Simulation summary

Q: What does DFT-r2SCAN give for the 189Os Mössbauer parameters of K3DyOs2O9 (P-3m1)?
A: The δ(Os) relative to the ¹⁸⁹Ir source is -0.83 mm/s.